DFT results

Compound	System	Theory	Remark	H(298 K) − ΣH(free reactants, 298 K) [kJ/mol]
reactant complex (RC) for the ligand-exchange reaction CuI + SiH(CH₃)₃ → CuH + SiI(CH₃)₃ in the gas phase	spin singlet	r²SCAN-D4//ωB97X-D3(BJ)	not checked against measurements	-127.1